Simulation summary

Compound; Symmetry; System; Method; Remark; Result
CoAgCu4; P4mm; (110) surface, 7.3 Å film; HSE; -; calculated electronic band gap 0.0 eV
Tl2SiSe3; P-1; neutral Se on the Tl site (8-fold site), supercell size: 36 atoms; r2SCAN+rVV10; doubtful; "total spin moment ms of the cell 0.333 μB; largest on-site spin moment 0.104 μB"
In6PAs5; R3; neutral interstitial O, 24-atom supercell, elemental reference states; SCAN+rVV10; doubtful: it includes the strain energy of another functional's geometry; defect formation energy -1.7 eV
GaY8Ge3Te4; R-3m; As atom occupying a Ge lattice site, site fraction 1/6; HSE; -; substitution energy -1.9 eV
Sn2Ca6NS; Fm-3m; In atom occupying a Sn lattice site, site fraction 1/8; r2SCAN+rVV10; -; DOS near EF (about ±0.4 eV) 0.460 states/eV per atom
imiterite (HgAg2S2); P2_1/c; (010) surface, 3.9 Å thin film; r2SCAN+SOC; -; calculated electronic band gap 1.6 eV
Al4Ba3 (100); Immm; 11.4 Å thin film; DFT-LDA; -; work function 2.2 eV
lithium triniobate (LiNb3O8); Cm; Na atom occupying a Li lattice site, site fraction 1/4; DFT-LDA; doubtful: it includes the strain energy of another functional's geometry; substitution energy 0.5 eV
ScCsS2 (11-20); P6_3/mmc; 5.7 Å thin film; GGA-PBEsol; -; surface formation energy 0.5 J/m²
polar orthorhombic zirconium(IV) oxide; -; Y atom occupying a Zr lattice site, site fraction 1/8; MACE-MPA-0 (machine-learned potential); -; substitution energy 1.2 eV
GdCuOSe; P4/nmm; -; TASK; -; magnetic moment per atom 1.8 μB/atom
Pd2Si5GeP4; P1; -; PET-MAD-S 1.6 (machine-learned potential); -; formation energy from the elements -0.2 eV atom⁻¹
Hg3Cd2S3Se2; Imm2; neutral Se monovacancy (site 1 of 2), supercell size: 30 atoms; HISS+SOC; -; "calculated largest gap near EF 1.692 eV; calculated E_LUMO − E_HOMO 1.692 eV"
Ni2TaZrGe4; P4mm; -; HSE; doubtful: a missing or small moment may come from starting with too little spin, or none; DOS near EF (about ±0.4 eV) 0.490 states/eV per atom
indium(II) telluride (InTe); Fm-3m; Ge atom occupying an In lattice site, site fraction 1/16; HSE; -; substitution energy 0.7 eV
AuSr2 (001); Pnnm; 6.7 Å thin film; optB88-vdW; -; work function 2.9 eV
Ti4Co5Ag; P4/mmm; (110) surface, 4.2 Å film; PET-OMat-S (machine-learned potential); -; surface formation energy 1.7 J/m²
NpAl4; C2/c; Zn substituting for Al (12-fold site), 1 in 24; BEEF-vdW; "not the ground state; doubtful: it includes the strain energy of another functional's geometry"; substitution energy 0.4 eV
GaPt6Ba2Ge; R-3m; neutral Pt self-interstitial, supercell size: 30 atoms; BEEF-vdW; -; DOS near EF (about ±0.4 eV) 0.405 states/eV per atom
CaLa2Pd; Pnma; (110) surface, 9.0 Å film; GGA-PBEsol; -; surface formation energy 1.0 J/m²
Ga3N2P; P31m; O substituting for N (site 2 of 2), 1 in 12; GGA-PBEsol; -; "calculated largest gap near EF 0.230 eV; calculated E_LUMO − E_HOMO 0.000 eV"
LaBiO4; P21/c; Ge substituting for Bi, 1 in 4; r²SCAN; -; "unit-cell parameter a 7.786 Å; unit cell dimension b 5.669 Å; unit-cell parameter c 7.945 Å; mean distance between the dopant and its 6 nearest neighbours 1.930 Å; relative variation of the volume per atom -3.454 %"
Pt5MoV4; P4/mmm; -; GGA-PBEsol; -; cell volume per atom 14 A^3/atom
VCs2F4; I4/mmm; O atom occupying a F lattice site (next to 1 V), site fraction 1/20; GGA-PBEsol; not the ground state; substitution energy 1.0 eV
Ga3In3Sc2N8; Cm; neutral In on the Ga site (site 2 of 3), supercell size: 32 atoms; HSE; -; "avg. 1NN radial relaxation around the defect (+ outward, − inward) 0.142 Å; largest displacement of a host atom 0.163 Å"
ULi2Br6; P-31c; 2D form, 2-layer stack; rVV10+SOC; not the ground state; ionization energy 5.5 eV
CuAuSrSi2; I-4m2; Ni atom occupying a Cu lattice site, site fraction 1/5; rev-vdW-DF2; doubtful: it includes the strain energy of another functional's geometry; substitution energy -0.3 eV
HMnCl3; P-1; 2D form, 1-layer; rVV10; not the ground state; largest on-site spin moment 4.459 μB
In4BNP4; Cm; -; r²SCAN; doubtful: it includes the strain energy of another functional's geometry; formation energy from the elements -0.2 eV atom⁻¹
Al6TiSc; P4/mmm; Ga atom occupying an Al lattice site (next to 8 Al, 2 Sc and 2 Ti), site fraction 1/24; PET-OMAD-S (machine-learned potential); -; substitution energy -0.1 eV
Al3Cr2; P4_132; -; r2SCAN+rVV10; -; cell volume per atom 13 A^3/atom
Pd3InSn2; Cmcm; (110) surface, 12.2 Å film; SOGGA; -; work function 4.3 eV